DFT results

At the ωB97M-V/SMD//B3LYP-D4 level, TS1 (AlCl2(H2O)-AsH2 + HF, Al–As cleavage, AlAs cluster model, aq.) (3 further explicit waters, etchant at 1 mol/L, direct path with no adduct; at this point: H transfer) shows a Al-As Wiberg bond order (bond to the leaving group) of 0.62, an intrinsic atomic orbital charge on the central Al of 1.04 e and an intrinsic atomic orbital charge on the leaving As of -0.05 e.